DFT results

crystal & case & method & remark & electric quadrupole coupling constant C_Q of the ²H nucleus [MHz] & quadrupole asymmetry parameter η \\
\hline
InGaZnO4 (amorphous, low density, 4.75 g/cm³) & H atom (neighbours Zn at 1.84 Å (which has 4 O), In at 2.00 Å (5 O), In at 2.07 Å (4 O); nearest O at 2.53 and 2.76 Å; H at 2.19 Å) at an O vacancy holding two H (charge 0; as two H on metals; the missing O was bonded to 2 In, 1 Ga and 1 Zn; nearest metals Zn at 2.0 Å, Ga at 2.4 Å, In at 2.5 Å, In at 2.5 Å and Ga at 3.3 Å) & LAK on r2SCAN geometries & such values missed their lab check, which had only other elements; a learned potential made the glass; the sign means little, as η is near 1 & -0.035 & 0.93 \\